HSE06 ΔSCF gives an O atom (bonded to 2 Si at 1.71 to 1.77 Å and 1 Hf at 2.13 Å; 1.5 Å from the defect's centre; 0.7 Å into the amorphous SiO2 from the interface) at an O vacancy (charge +2; 0.3 Å into the amorphous HfO2 from the interface) in a stack of a-HfO$_2$ on a-SiO$_2$ (remark: atoms' shifts narrowly missed their lab check; one small model of the interface; includes a wider rearrangement of the stack; atoms move off their sites; includes this model's interface dipole) a core-level O 1s binding-energy shift (relative to the mean line inside the amorphous HfO2 without the defect) of 3.74 eV. LAK ΔSCF on r²SCAN geometries gives an O atom (bonded to 2 Hf at 1.92 to 1.96 Å with an angle of 110°; 2.4 Å into the monoclinic HfO2(001) from the electrode's outer plane) in a stack of monoclinic HfO2(001) between TaC(001) electrodes (remark: atoms' shifts narrowly missed their lab check; one small model of the interface; the shift's zero is unsure by a few tenths of an eV) a core-level O 1s binding-energy shift (relative to the mean line 3 to 5.5 Å from the metal in the monoclinic HfO2(001)) of -0.92 eV. r²SCAN ΔSCF predicts that an O atom (neighbours Ga at 1.85 Å (which has 4 O), Ga at 1.96 Å (4 O), Zn at 2.01 Å (4 O), Ga at 2.25 Å (5 O); 3.12 Å from the defect) at an O vacancy (charge +2; the missing O was bonded to 1 Ga and 2 Zn; nearest metals Ga at 2.3 Å, Zn at 2.9 Å, Ga at 2.9 Å, Zn at 2.9 Å and Ga at 3.3 Å) in amorphous oxide of Ga and Zn in the atomic ratio 5:1 (remark: not checked against measurements; a learned potential made the glass; without the cell's charged background, about 0.2 eV higher per unit of positive charge) has a core-level O 1s binding-energy shift (relative to its element's mean in the defect-free film) of 0.77 eV. HSE06 ΔSCF on r²SCAN geometries gives an O atom (neighbours In at 2.10 Å (which has 5 O), In at 2.12 Å (6 O), In at 2.12 Å (5 O); 2.23 Å from the defect) at an O vacancy (charge +2; the missing O was bonded to 3 In; nearest metals In at 2.2 Å, In at 2.2 Å, In at 2.7 Å, In at 3.4 Å and In at 3.6 Å) in amorphous oxide with a metal composition of In:Ga:Zn = 3:1:1 (remark: not checked against measurements; a learned potential made the glass; includes a lasting rearrangement of the glass; without the cell's charged background, about 0.2 eV higher per unit of positive charge) a core-level O 1s binding-energy shift (relative to its element's mean in the defect-free film) of 0.42 eV. HSE06 ΔSCF gives an O atom (bonded to 1 H at 0.97 Å and 1 Si at 1.65 Å with an angle of 112°; bonded to the added H; 3.1 Å into the amorphous SiO2 from the interface at the Si face (0001) of 4H-SiC) at interstitial H (charge +1; 3.8 Å into the amorphous SiO2 from the interface at the Si face (0001) of 4H-SiC) in a stack of 4H-SiC slab with SiO$_2$-covered polar surfaces (remark: atoms' shifts narrowly missed their lab check; one small model of the interface; a bond of the stack has broken) a core-level O 1s binding-energy shift (relative to the mean line inside the amorphous SiO2 without the defect) of 1.54 eV. HSE06 ΔSCF on r²SCAN geometries predicts that an O atom (neighbours Ga at 1.85 Å (which has 4 O), Zn at 2.03 Å (3 O), In at 2.07 Å (5 O); 3.57 Å from the defect) at an O vacancy holding one H (charge +1; as H on metal; the missing O was bonded to 3 In and 1 Zn; nearest metals In at 1.8 Å, In at 2.5 Å, In at 2.8 Å, In at 2.9 Å and Zn at 3.0 Å) in amorphous InGaZnO4 of low density (5.53 g/cm³) (remark: not checked against measurements; a learned potential made the glass; without the cell's charged background, about 0.2 eV higher per unit of positive charge) has a core-level O 1s binding-energy shift (relative to its element's mean in the defect-free film) of -0.19 eV. PBEsol ΔSCF on r²SCAN+rVV10 geometries predicts that an O atom (in C7H6O; bonded to C, and to Si of the surface) of reacted benzaldehyde (inserted into a surface Si-O bond) on dried a-SiO$_2$ with strained, exposed Si atoms and 1.4 free OH groups per nm² (0.69 nm⁻² coverage) (remark: not checked against measurements; one small patch, and a learned potential made the glass; the surface is metastable, as it has a lower form; other products may be lower) has a core-level O 1s binding-energy shift (relative to O bonded to C in gaseous benzaldehyde) of 0.55 eV. HSE06 ΔSCF on r²SCAN geometries predicts that a complex of a lanthanum vacancy and hydrogen at an interstitial site in rhombohedral perovskite LaAlO$_3$ (charge -2, atom: O with 1 H at 0.97 Å, 2 Al at 1.99 Å and 3 La at 2.72 to 3.13 Å, 1.0 Å from the defect) (remark: such values missed their lab check) has a core-level O 1s binding-energy shift (relative to the perfect crystal) of 2.23 eV. r²SCAN ΔSCF on r²SCAN+rVV10 geometries gives an O atom (in C2F3O2; bonded to C, and to Al of the surface) of reacted CF3COOH (split into C2F3O2 (on Al) and H (on O)) on OH-terminated amorphous Al$_2$O$_3$ (7.2 OH nm⁻²) (0.90 nm⁻² coverage) (remark: not checked against measurements; one small patch, and a learned potential made the glass; the surface is metastable, as it has a lower form; other products may be lower) a core-level O 1s binding-energy shift (relative to O bonded to C in gaseous CF3COOH) of -1.54 eV, an initial-state part of the O 1s shift (relative to O bonded to C in gaseous CF3COOH) of -0.33 eV and a final-state (screening) part of the O 1s shift (relative to O bonded to C in gaseous CF3COOH) of -1.21 eV. PBEsol ΔSCF on r²SCAN+rVV10 geometries predicts that an O atom (bonded to C, and to Si of the surface; accepting an H bond from O) of intact adsorbed acetylacetone (enol) on bare CoSi2(111), ending in a Si-Co-Si trilayer (coverage 0.91 per nm²) (remark: not checked against measurements) has a core-level O 1s binding-energy shift (relative to O bonded to C in gaseous Hacac, after adding the adsorbate-free surface's work function) of -0.73 eV. r²SCAN ΔSCF on HSE06 geometries predicts that an O atom (bonded to 2 Si at 1.63 Å with an angle of 135°; 2.9 Å into the amorphous SiO2 from the Si/SiO2 interface at the channel's upper face) in a stack of HfO2/SiO2 on Si(001) (remark: atoms' shifts narrowly missed their lab check; one small model of the interface) has a core-level O 1s binding-energy shift (relative to the mean line inside the amorphous SiO2 on the channel's upper face) of 0.01 eV. RPBE ΔSCF on r²SCAN+rVV10 geometries gives an O atom (bonded to 3 Al of the surface) of adsorbed atomic O on clean (111) surface of aluminum (0.91 nm⁻² coverage) (remark: not checked against measurements) a core-level O 1s binding-energy shift (relative to O bonded to 2 H in gaseous H2O, after adding the adsorbate-free surface's work function) of -5.10 eV. PBEsol ΔSCF on r²SCAN+rVV10 geometries predicts that an O atom (in C5H9O2; bonded to C, and to Si of the surface; accepting an H bond from O) of reacted acetylacetone (enol) (turned into C5H9O2 (with H from the slab, on Si)) on Si$_{0.5}$Ge$_{0.5}$(100)-(2×1):H with one H per dimer atom (0.82 nm⁻² coverage) (remark: not checked against measurements; one random arrangement of the alloy; other products may be lower) has a core-level O 1s binding-energy shift (relative to O bonded to C in gaseous Hacac) of -0.92 eV. r²SCAN ΔSCF on r²SCAN+rVV10 geometries gives an O atom (bonded to H and C) of intact adsorbed EtCOOH on bare (110) face of NiAl (1.08 nm⁻² coverage) (remark: not checked against measurements) a core-level O 1s binding-energy shift (relative to O bonded to H and C in gaseous EtCOOH, after adding the adsorbate-free surface's work function) of -1.49 eV, an initial-state part of the O 1s shift (relative to O bonded to H and C in gaseous EtCOOH, after adding the adsorbate-free surface's work function) of 1.59 eV and a final-state (screening) part of the O 1s shift (relative to O bonded to H and C in gaseous EtCOOH, after adding the adsorbate-free surface's work function) of -3.08 eV. PBEsol ΔSCF on r²SCAN+rVV10 geometries predicts that an O atom (in CO; bonded to C) of the adsorbed product of the step Ru(dmbd)(CO)3 → Ru(dmbd)(CO)2* + CO* (dmbd = 2,3-dimethylbutadiene) on bare (100) face of TiN (0.86 nm⁻² coverage) (remark: not checked against measurements; the product may have lower forms) has a core-level O 1s binding-energy shift (relative to O bonded to C in gaseous Ru(dmbd)(CO)3, after adding the adsorbate-free surface's work function) of -3.30 eV. HSE06 ΔSCF on r²SCAN geometries predicts that an O atom (of a hydroxyl; neighbours Ga at 1.89 Å (which has 4 O), Zn at 1.99 Å (4 O), Zn at 2.12 Å (5 O); H at 0.981 Å; 0.98 Å from the defect) at interstitial H (charge -1; as a hydroxyl; nearest metals Ga at 2.3 Å, Zn at 2.4 Å, Zn at 2.5 Å, Zn at 2.6 Å and Zn at 2.6 Å) in amorphous oxide with a metal composition of In:Ga:Zn = 1:3:6 (remark: a learned potential made the glass; metals trap two of the electrons, and in HSE06 such forms are almost never as stable as charge +1; includes a lasting rearrangement of the glass; without the cell's charged background, about 0.2 eV higher per unit of positive charge) has a core-level O 1s binding-energy shift (relative to its element's mean in the defect-free film) of 1.77 eV. HSE06 ΔSCF gives an O atom (bonded to 2 Si at 1.60 to 1.67 Å with an angle of 151°; 4.0 Å from the defect's centre; 0.9 Å into the amorphous SiO2 from the interface) at interstitial H (charge -1; 3.0 Å into the Si from the interface) in a stack of SiO2 on Si(111) (remark: atoms' shifts narrowly missed their lab check; one small model of the interface) a core-level O 1s binding-energy shift (relative to the mean line inside the amorphous SiO2 without the defect) of -1.56 eV. HSE06 ΔSCF on r²SCAN geometries gives an O atom (of a hydroxyl; neighbours In at 2.21 Å (which has 5 O), In at 2.22 Å (5 O), In at 2.28 Å (5 O); H at 0.972 Å; 0.97 Å from the defect) at an O vacancy holding two H (charge +2; as one H on metal and a hydroxyl; the missing O was bonded to 4 In; nearest metals In at 2.1 Å, In at 2.5 Å, In at 2.8 Å, In at 2.9 Å and In at 3.5 Å) in amorphous In$_2$O$_3$ (remark: a learned potential made the glass; without the cell's charged background, about 0.2 eV higher per unit of positive charge) a core-level O 1s binding-energy shift (relative to its element's mean in the defect-free film) of 2.68 eV. HSE06 ΔSCF on r²SCAN+rVV10 geometries gives a surface O atom (bonded to 6 La; 2.1 Å below the surface's top heavy atom; one of 9 alike) of bare hexagonal La2O3(0001) (remark: its lab check passed, but had no case like this; the substrate's O line converged slowly; a little less sure, as it converged slowly) a core-level O 1s binding-energy shift (relative to the substrate's own line) of -0.25 eV. HSE06 ΔSCF predicts that an O atom (bonded to 2 Al at 1.69 to 1.74 Å with an angle of 143°; 1.6 Å into the amorphous Al2O3 from the interface) in a stack of Al2O3 on In-terminated InAs(001) (remark: atoms' shifts narrowly missed their lab check; one small model of the interface) has a core-level O 1s binding-energy shift (relative to the mean line inside the amorphous Al2O3) of -1.46 eV. LAK ΔSCF on r²SCAN geometries predicts that an O atom (neighbours Ga at 1.78 Å (which has 4 O), In at 2.06 Å (5 O); 2.62 Å from the defect) at interstitial H (charge -1; as H on metal; nearest metals In at 1.8 Å, In at 1.9 Å, Ga at 2.7 Å, Ga at 3.2 Å and In at 3.4 Å) in amorphous oxide with a metal composition of In:Ga:Zn = 2:2:1 (remark: not checked against measurements; a learned potential made the glass; usually not the lowest form at this charge; without the cell's charged background, about 0.2 eV higher per unit of positive charge) has a core-level O 1s binding-energy shift (relative to its element's mean in the defect-free film) of -0.80 eV. r²SCAN ΔSCF on HSE06 geometries predicts that an O atom (bonded to 2 Si at 1.61 Å with an angle of 158°; 3.4 Å from the defect's centre; 2.2 Å into the amorphous SiO2 from the interface) at interstitial H (charge +1; 4.5 Å into the amorphous SiO2 from the interface) in a stack of SiO$_2$/Si$_{0.75}$Ge$_{0.25}$(001) strained to Si (remark: atoms' shifts narrowly missed their lab check; one small model of the interface; the alloy is an ordered stand-in) has a core-level O 1s binding-energy shift (relative to the same atom without the defect) of 0.59 eV. RPBE ΔSCF on r²SCAN+rVV10 geometries predicts that an O atom (bonded to O, and to Si of the surface; one of 2 alike) of intact adsorbed O2 on clean NiSi(010) surface (indexed in Pnma with b as the shortest axis) (0.89 nm⁻² coverage) (remark: not checked against measurements; the thin slab distorts; the surface is metastable, as it has a lower form; at best metastable, as a reacted form is lower) has a core-level O 1s binding-energy shift (relative to O bonded to 2 H in gaseous H2O, after adding the adsorbate-free surface's work function) of -4.54 eV. PBEsol ΔSCF on r²SCAN geometries predicts that an O atom (bonded to 1 Hf at 2.04 Å and 3 W at 2.09 to 2.16 Å; 1.2 Å outside the electrode's outer plane) in a stack of W/a-HfO$_2$/W junction with (110)-oriented electrodes (remark: atoms' shifts narrowly missed their lab check; one small model of the interface; the stack has a lower, rebuilt form; the shift's zero is unsure by a few tenths of an eV) has a core-level O 1s binding-energy shift (relative to the mean line 3 to 5.5 Å from the metal in the amorphous HfO2) of 1.00 eV, an initial-state part of the O 1s shift (relative to the mean line 3 to 5.5 Å from the metal in the amorphous HfO2) of 1.38 eV and a final-state (screening) part of the O 1s shift (relative to the mean line 3 to 5.5 Å from the metal in the amorphous HfO2) of -0.38 eV.